| Compound | Symmetry | System | Functional | Remark | Work function [eV] |
|---|---|---|---|---|---|
| SrAuP (strontium gold phosphide) | - | (100)-oriented slab, around 8 Å in thickness, indices relative to the ordered structure's axes, outermost Au exchanged for Hg | PBEsol | - | 3.2 |
| intermetallic Ag7Cu2(100) surface | C2/m, no. 12 | 4.3 Å thick | PBEsol | - | 4.5 |
| MoTe2 (molybdenum telluride) | - | substitutional aluminum on the molybdenum site in a sheet, 11.1% Al doping | r2SCAN | - | 4.9 |
| BaSrCuGe (barium strontium copper germanide) | R3m, no. 160 | (11-20) surface plane, 6.5 Å thick | EV93 | - | 2.3 |
| intermetallic CrPd4(001) surface | I4/m, no. 87 | 3.9 Å thick | MS1 | not the ground state | 4.8 |
| intermetallic TaCoNiAl(110) surface | F-43m, no. 216 | 6.3 Å thick | HISS | doubtful | 4.6 |
| intermetallic Ag3CuIn3(10-11) surface | P6_3/mmc, no. 194 | 7.6 Å thick | optPBE-vdW | - | 4.2 |
| intermetallic Sr2InSn(100) surface | P2_1/m, no. 11 | 6.2 Å thick | rev-vdW-DF2 | - | 3.2 |
| intermetallic LaTi2Ga4(100) surface | I4/mmm, no. 139 | 6.8 Å thick | HSE06 | - | 4.3 |
| Y3PtZn3Si2 (yttrium platinum zinc silicide) | - | (10-10)-oriented slab, ≈12-Å-thick layer, indices in the ordered crystal's lattice basis | r2SCAN | - | 2.9 |
| Sc8Te | P-62m | (10-10) surface, 21.7 Å film | r²SCAN+SOC | - | 3.4 |
| ZrNb2C2 | - | (100) film, about 10 Å thick (on the ordered crystal's own axes), with B for the outermost C | r2SCAN | - | 4.0 |
| intermetallic BaZn2Bi2(100) surface | I4/mmm, no. 139 | 10.0 Å thick | SOGGA | - | 3.6 |
| CoAl6Ge2 (cobalt aluminum germanide) | P-62m, no. 189 | (10-10) surface plane, 11.5 Å thick | r²SCAN+rVV10 | - | 4.0 |
| Hf4ZrS4Se6 | - | substitutional antimony on the selenium site (site 4 of 6) in a sheet, 16.7% Sb doping | r2SCAN | - | 5.7 |
| intermetallic CoNiCu2(11-20) surface | R-3m, no. 166 | 3.7 Å thick | PBEsol | - | 4.6 |
| intermetallic Pt2Cu3(110) surface | P4_2/m, no. 84 | 8.2 Å thick | HISS | - | 4.8 |
| intermetallic Co4NiAl5(110) surface | P4/mmm, no. 123 | 8.0 Å thick | r2SCAN | - | 4.9 |
| intermetallic Mn2FeCo | - | (11-20)-oriented slab, ~7 Å thick, outermost Mn replaced by Ti | LDA | doubtful | 3.6 |
| intermetallic Nb2CoNi3(10-10) surface | P6_3/mmc, no. 194 | 12.3 Å thick | PBEsol | - | 4.4 |
| intermetallic PdAg5(100) surface | Cmmm, no. 65 | 8.1 Å thick | vdW-DF2 | - | 4.9 |
| intermetallic Mg3IrAu2(110) surface | P4/mmm, no. 123 | 8.8 Å thick | HSE06 | - | 4.2 |
| GaSnBi | - | (110) film, about 12 Å thick | HSE06 | doubtful | 4.0 |
| intermetallic YTaAl(100) surface | P4/nmm, no. 129 | 4.1 Å thick | vdW-DF | - | 3.0 |
| intermetallic NbW2Mo(010) surface | Immm, no. 71 | 9.0 Å thick | HSE06 | - | 4.6 |
| TiSbTe | Immm | (001) surface, 12.9 Å film | r2SCAN | - | 4.9 |
| inverse Heusler Mn2CoSb(110) surface | - | 4.2 Å thick | PBEsol | - | 4.4 |
| TiNbGe2Si2(100) surface | C2, no. 5 | 8.5 Å thick | rev-vdW-DF2 | - | 4.5 |
| Ca2YZn3 | P4/mmm | (110) surface, 10.1 Å film | SCAN+rVV10 | - | 3.4 |
| intermetallic Pt5Au4(110) surface | I4/mmm, no. 139 | 12.0 Å thick | vdW-DF3-opt2 | - | 5.8 |
| SrZn2Sn2 | P21/m | (010) surface, 6.8 Å film | v2-sregTM | - | 4.1 |
| intermetallic YbAu2(110) surface | I4/mmm, no. 139 | 5.2 Å thick | SG4 | - | 3.3 |